DFT results

AgInSn$_2$ (P4/mmm, #123) by DFT-LDA => mean density of states in a window of roughly ±0.2 eV centred on E$_F$ 0.387 states/eV per atom, mean Fermi velocity ⟨v$_F$⟩ 9.656 10⁵ m/s
Nb$_2$Ni$_3$Co (R$\bar{3}$m, #166) by HSE06 hybrid DFT (remark: without LO-TO splitting) => top zone-centre optical mode 398 1/cm
Mn2Ge (P63/mmc), +4.5% shear strain between [0001] and [11-20] by r²SCAN+rVV10 => mean density of states in a window of roughly ±0.2 eV centred on E$_F$ 0.467 states/eV per atom, spin polarization ratio near the Fermi energy -13.81 %, maximum spin magnetic moment on a single atom 3.418 μB, energy relative to the unstrained structure 5.020 meV/atom, tangential stress 2.624 GPa
AuSnAs (R3m, #160) by AFQMC => cohesive energy 3.314 eV/atom